Computed values

We ran r2SCAN+D3(BJ) on Br3ClH8La4 [Pm] and found that its directional harmonic mean hole mass ⟨1/m_h*⟩⁻¹ is 0.551 m_0 and its mixing energy relative to LaH2Br and LaH2Cl in the R-3m structure is 0.567 meV/atom. When the Au8Sb (110) surface [I4/mmm] (film thickness 12.6 Å) is calculated with DFT (r2SCAN), the work function φ is 4.98 eV.